Calculated properties

PBE gives La2ScAlO6 (space group R-3) (remark: doubtful: it includes the strain energy of another functional's geometry) a formation energy referenced to the R-3c phases of LaAlO3 and LaScO3 of 6.936 meV/atom.